{"compound": "copper chromium tantalum sulfide Cu2Cr3TaS8", "space_group": "#166", "system": "cadmium-on-chromium substitution (Cd_Cr), substituted fraction x = 1/6", "method": "BEEF-vdW", "remark": "not the ground state", "density of states within about 0.4 eV of the Fermi energy [states/eV per atom]": 0.364, "spin polarisation near the Fermi level [%]": 57.65, "net magnetic moment of the simulation cell (spin only) [μB]": 14.1, "maximum local spin moment [μB]": 2.870}
{"compound": "thallium chromium lead oxide Tl2Cr2PbO8", "space_group": "#166", "system": "cobalt-on-chromium substitution (Co_Cr), substituted fraction x = 1/4", "method": "r²SCAN", "substitutional energy [eV]": 6.13}
{"compound": "TlCu3Se2", "space_group": "C2/m", "system": "(110) surface, 11.1 Å film", "method": "PBEsol", "E_vac − E_CBM [eV]": 3.96}
{"compound": "scandium(III) telluride", "space_group": "#2", "system": "arsenic-on-tellurium substitution (As_Te) (4-fold site), substituted fraction x = 1/18", "method": "r²SCAN", "substitutional energy [eV]": 1.26}
{"compound": "Ag3ZnIn3 intermetallic", "space_group": "#194", "method": "HISS", "calculated electronic band gap [eV]": 0.00}
{"compound": "Pd2AgZn6 intermetallic", "space_group": "#189", "system": "(10-10) surface plane, thickness t = 6.4 Å", "method": "r²SCAN+SOC", "density of states within about 0.2 eV of the Fermi energy [states/eV per atom]": 0.384}
{"compound": "2H-elemental silver", "system": "substitutional nickel impurity (Ni_Ag), substituted fraction x = 1/36", "method": "MACE-MPA-0 (machine-learned potential)", "substitutional energy [eV]": 0.79}
{"compound": "Nb6PtAl", "space_group": "Pm-3", "system": "neutral Nb vacancy, 32-atom cell, from the pure elements", "method": "r²SCAN+SOC", "remark": "doubtful: it includes the strain energy of another functional's geometry", "formation enthalpy [eV]": 2.35}